Computed values

crystal; space group; method; result
LaSi2Zn2; P4/mmm; LAK; formation energy -0.37 eV/atom
GeHgRu3Si; I4/mmm; HSE06; frequency of the lowest Γ-point optical mode (negative values denote imaginary frequencies) -67.91 1/cm
ordered Ga0.5Al0.5Sb; R3m; optB88-vdW; theoretical lowest direct band-gap energy E_dir 0.197 eV
AgCa2Pt3; R-3m; HSE06; "second-order elastic constant C33 176.8 GPa; second-order elastic constant C44 38.13 GPa; Hill-averaged Poisson ratio 0.319; longitudinal sound speed in the polycrystalline material 4.037 km/s; isotropic aggregate V_S 2.083 km/s; Debye temperature (elastic) 258.3 K"